Calculated properties

Ga_Zn (site 3 of 4) in mercury zinc telluride Hg3Zn4Te7 in No. 8 (8.33% Ga doping) was studied in DFT-r2SCAN, where its cell length a equals 19.61 Å, its cell parameter along the b axis equals 4.446 Å, its c-axis length equals 10.95 Å, its average distance from the impurity site to the 4 nearest atoms equals 2.709 Å and its volume change per atom equals 0.932 %.
A (11-20)-oriented surface of tantalum niobium tungsten carbide Ta2NbWC4 in No. 160 (thickness t = 6.2 Å) was studied in DFT-HSE06, where its calculated band-gap energy equals 0.0 eV.
Within vdW-DF3-opt1, a (100) film of Sc-Hf-Zn compound ScHf2Zn9 (~8 Å thick, indexed on the ordered crystal's axes) is found to have an average DOS within approximately ±0.2 eV of the Fermi level of 0.631 states/eV per atom.
A sheet of YAsS4 in No. 2 (number of layers: 1) was studied in HSE06+D3, where its VBM depth below vacuum equals 7.4 eV.
Within r²SCAN+SOC, a neutral Ba vacancy in BaPtP2 in P2/m (32-atom cell, from the pure elements) (remark: doubtful: it includes the strain energy of another functional's geometry) is found to have a ΔEf of 3.5 eV.
Within DFT-r2SCAN, the Ca-La-Pd compound CaLa2Pd in No. 62 is found to have an average DOS within approximately ±0.4 eV of the Fermi level of 1.055 states/eV per atom.
The (010) surface of NbVC in Pnma (8.9 Å film) was studied in vdW-DF3-opt2, where its average DOS within approximately ±0.2 eV of the Fermi level equals 0.593 states/eV per atom.
A (010)-oriented surface of iridium indium bismuth oxide IrIn2BiO8 in No. 65 (thickness t = 3.5 Å) was studied in DFT-HSE06 (remark: not the ground state), where its total magnetic moment per atom equals 0.2 μB/atom.
Within DFT-r2SCAN, Se_I in Li3ClI2 in No. 44 (1 in every 10 substituted) is found to have a substitutional energy of 2.1 eV.
MgAl2O4 in R3m was studied in DFT-PBEsol, where its mean electronic dielectric constant ε∞ equals 3.177, its directionally averaged long-wavelength refractive index equals 1.782 and its birefringence Δn (ne − no) equals -0.004. Experiment gives MgAl2O4 (Fd-3m) an electronic permittivity of 2.96 (square of refractive index). Experiment gives MgAl2O4 (spinel, Fd-3m) a refractive index of 1.718 (at 589 nm).
A sheet of Al2Te5 in C2/m (3 layers) was studied in HSE06+D3, where its conduction band minimum below the vacuum level equals 3.6 eV.
The (101) surface of CaAg4Zn2 in I4/mmm (12.5 Å film) was studied in mTASK (remark: doubtful), where its E_vac − EF equals 3.6 eV.
Within DFT-r2SCAN, Nb_Sn in full-Heusler MnCo2Sn (1 in every 8 substituted) is found to have a substitutional energy of -0.6 eV.
Within PBEsol+D3(BJ), La8GeSe4S3 in No. 166 is found to have an average DOS within approximately ±0.4 eV of the Fermi level of 0.502 states/eV per atom.
Within r²SCAN+D3(BJ)-ATM, S_As (site 1 of 2) in Ga5As3Se3 in No. 25 (1 in every 12 substituted) is found to have a substitutional energy of 0.6 eV.
Within DFT-PBEsol, the Ni-Cu-Ga compound NiCu8Ga6 in No. 148 is found to have a V/N of 13 Å³ per atom.
Within DFT (LDA), Co3Pt5 in P4/mmm is found to have an average DOS within approximately ±0.4 eV of the Fermi level of 1.188 states/eV per atom, a spin polarisation in the vicinity of the Fermi level of -44.31 % and a highest spin moment of any atom of 1.916 μ_B.
Within DFT-r2SCAN, Ir3Se2Te4 in No. 12 is found to have a minimum distance between any two atoms of 2.545 Å.
Cd_Ga (site 1 of 2) in Cu-Ga compound Cu11Ga3 in No. 6 (1 in every 6 substituted) was studied in DFT-r2SCAN, where its cell length a equals 4.460 Å, its cell parameter along the b axis equals 4.225 Å, its c-axis length equals 9.354 Å, its average distance from the impurity site to the 12 nearest atoms equals 2.651 Å and its volume change per atom equals 1.637 %.
rock-salt MgSe was studied in HSE12, where its V/N equals 20 Å³ per atom.
Within DFT-PBEsol, Zr2VCN2 in No. 44 is found to have a V/N of 11 Å³ per atom.
Within DFT-r2SCAN, the lanthanum ruthenium iridium boride LaRuIrB2 in No. 119 is found to have a cell length a of 3.949 Å, a c-axis length of 10.14 Å, a ρ of 9.532 g/cm^3, a mean nearest-neighbour distance of 2.340 Å and a minimum distance between any two atoms of 2.121 Å.
Within DFT-r2SCAN, Rh_Co^0 (next to 8 Co and 4 Pt) in Rh-Co-Pt compound RhCo5Pt2 in No. 139 (supercell of 32 atoms) is found to have a mean outward relaxation of the nearest neighbours around the defect of 0.034 Å and a largest displacement magnitude among host-lattice atoms of 0.049 Å.
Within DFT-HSE06, Va_O^0 (site 2 of 3) in BaScAsO5 in No. 15 (supercell of 32 atoms) is found to have a calculated widest band gap in the vicinity of the Fermi level of 4.774 eV and a calculated energy gap between occupied and unoccupied states of 4.774 eV.
Within r²SCAN+D3(BJ)-ATM, a Se(111) slab in No. 221 (thickness t = 16.1 Å) is found to have an E_vac − EF of 5.2 eV. Experimentally, Se (gray, P3121) has a work function of 5.9 eV (listed as electronic, not thermal, work function).
Rh_Ru^0 (site 1 of 3) in Y-Ru-Rh compound Y4Ru3Rh in No. 123 (supercell of 32 atoms) was studied in DFT-r2SCAN, where its average DOS within approximately ±0.4 eV of the Fermi level equals 0.581 states/eV per atom.
Within DFT-r2SCAN, a (100)-oriented surface of yttrium nitride Y4N3 in No. 139 (thickness t = 4.9 Å) is found to have an average DOS within approximately ±0.2 eV of the Fermi level of 0.690 states/eV per atom.
Within DFT (LDA), Va_C^0 (next to 4 Nb and 2 Ta) in tantalum niobium carbide TaNb3C2 in No. 31 (24-atom supercell, referenced to the pure elements) (remark: doubtful: it includes the strain energy of another functional's geometry) is found to have a ΔEf of 3.5 eV.
SbSe2 in No. 166 was studied in PBEsol+D3(BJ), where its average DOS within approximately ±0.2 eV of the Fermi level equals 0.626 states/eV per atom.
the copper fluoride CuF3 in No. 204 was studied in DFT-HSE06, where its average DOS within approximately ±0.4 eV of the Fermi level equals 0.234 states/eV per atom.
Within DFT-HSE06, the Ta-Cr compound Ta2Cr in No. 139 is found to have a calculated band-gap energy of 0.0 eV.
Within DFT-PBEsol, Sc3GeTe2 in No. 70 (remark: without LO-TO splitting) is found to have a maximum zone-center phonon frequency (no LO-TO splitting) of 244 cm⁻¹.